Calculated properties

Formula	Case	Theory	Remark	Result
a-InGaZnO (In:Ga:Zn = 2:1:3)	O atom (bonded to 1 Ga and 2 Zn; 3.88 Å from the defect) at an O vacancy holding two H (charge +2; as one H on metal and a hydroxyl; the missing O was bonded to 3 In and 1 Zn; nearest metals In at 2.1 Å, In at 2.1 Å, Zn at 2.5 Å, In at 2.6 Å and Zn at 3.2 Å)	LAK on r²SCAN geometries	such values missed their lab check; a learned potential made the glass	quadrupole coupling C_Q of ¹⁷O 3.88 MHz
initially clean m-HfO<sub>2</sub>(-111) with an adsorbed HBr density of 10.7 × 10¹⁴ cm⁻²	1.31 nm² supercell	r²SCAN+rVV10	a rebuilt layer, which a real surface needn't reach	mean Bader charge (added Br bonded to 1 H) -0.19 e; mean Br-H bond length (added Br bonded to 1 H) 1.443 Å
gaseous Zr(OMe)3(OSiMe3)⁻	doublet, anion of: trimethoxo(trimethylsiloxo)zirconium	ωB97X-D3(BJ)	the ion is at best metastable	Hirshfeld charge on the Zr atom 0.55 e; least positive Hirshfeld charge on one methoxo ligand -0.37 e; most positive Hirshfeld charge on one methoxo ligand -0.35 e; Hirshfeld charge on the trimethylsiloxo ligand -0.47 e; Hirshfeld spin population on the Zr atom 0.82; lowest Hirshfeld spin population on one methoxo ligand 0.03
the reaction SiH2I2* → SiH2I* + I* on Si-terminated tetragonal MoSi2(112) precovered with 14.5 F per nm²	1.24 nm² cell	harmonic transition-state theory on optB88-vdW//rev-vdW-DF2	the same calculation in rev-vdW-DF2 missed its lab check on clean surfaces' barriers; the surface itself rearranges; an adsorbed state may be short-lived; the layer has a lower arrangement that the search missed; the layer rearranges into a higher form than its reference, and a lower one may exist; may include a further rebuilding of the surface; only an estimate, as no saddle converged	log10 of the forward rate constant in s⁻¹ (200 °C) -36.7; log10 of the forward rate constant in s⁻¹ (300 °C) -28.2; log10 of the forward rate constant in s⁻¹ (400 °C) -22.2